Calculated properties

- Sr2Au4ZnSi3 (space group P-4m2, #115), Si_Au[0] (site 1 of 3), relative to the pure elements, supercell of 30 atoms: r²SCAN+D3(BJ) ΔEf 0.74 eV
- NbSe2ICl (space group P-1, #2), V_Se[0] (site 2 of 2), relative to the pure elements, supercell of 30 atoms: SevenNet-l3i5+D3(BJ) (machine-learned potential) ΔEf 0.70 eV
- titanium trialuminide (space group I4/mmm, #139): BLYP density of states N(E) averaged over approximately EF ± 0.4 eV 0.396 states/eV per atom
- Ca5As4P4 (space group C2/m, #12): r²SCAN directional harmonic mean hole mass ⟨1/mh*⟩⁻¹ 0.597 mₑ
- H2InPO5 (space group P-1, #2), (001) surface plane, 13.0 Å thin film: HSE IP 8.37 eV
- ScAu2AgGa2 (space group P-3m1, #164), (11-20) surface plane, 6.7 Å thin film: GGA-PBEsol γ_surf 1.20 J/m²
- La3AgN (space group Cmcm, #63): vdW-DF2 density of states N(E) averaged over approximately EF ± 0.4 eV 0.958 states/eV per atom
- KAg2PSe4 (space group I-42m, #121): HISS calculated band gap 1.90 eV
- Pd2Ni (space group I4/mmm, #139), (100) surface plane, 4.1 Å thin film: r²SCAN magnetic moment 0.60 Bohr magnetons per atom
- In2Al2Ga2Te5Se (space group Cm, #8): rev-vdW-DF2 conduction-band effective mass 0.16 mₑ
- RuRh, (10-11) film, about 9 Å thick ({20-21} on the underlying hexagonal axes), with Ni for the outermost Rh: HISS calculated band gap 0.00 eV
- HfNiSi (space group R-3m): GGA-PBEsol volume per atom 16.0 Å3/atom